Calculations on Ti3Rh2Cu2Al (space group Pmm2, orthorhombic) ((001) biaxial strain, ε = +2.4%) with LAK yield a computed bandgap energy of 0.00 eV.

With PBEsol, we obtain for HfTi2Cr2N5 (space group R3m) a net magnetic moment μ of 0.41 μ_B/atom.

Calculations on La2Ni4ZnGa3 (space group P-4m2) (+1.2% uniaxial strain along [110]) with PBEsol yield a V/N of 16.9 A^3/atom.

With MACE-MPA-0 (machine-learned potential), we obtain for CuPtAl12 (space group R-3, rhombohedral) a min. optical phonon freq. at Γ (imag. as negative) of 37.68 cm^-1.

With r²SCAN, we obtain for TaMnIr2 (space group Pmmm, orthorhombic) (at p = 2 GPa) (remark: not the ground state) a computed bandgap energy of 0.00 eV.

Calculations on Cr6AgSe8 (space group R-3) with PBEsol yield a V/N of 17.3 A^3/atom.

With PBEsol, we obtain for Mo ([001] axis strained by +2.4%, remaining dimensions unchanged) a D(E) averaged from about 0.2 eV below to about 0.2 eV above E_F of 0.629 states/eV per atom, a mean carrier speed at the Fermi energy of 7.843 10⁵ m/s and a σ (uniaxial, tension positive) of 11.35 GPa.

Calculations on Gd2Pd6In (space group P-3m1, trigonal) with SOGGA yield a formation energy of -0.68 eV/atom.